crystal; system; method; remark; lowest principal value of the elastic dipole (positive if it expands the crystal) (charge 0) [eV]; middle principal value of the elastic dipole (positive if it expands the crystal) (charge 0) [eV]; highest principal value of the elastic dipole (positive if it expands the crystal) (charge 0) [eV]
4H-carborundum; pair made of a fluorine interstitial and beryllium at the silicon position, most stable configuration of each charge state; r2SCAN; not checked against measurements; 5.0; 10.4; 22.5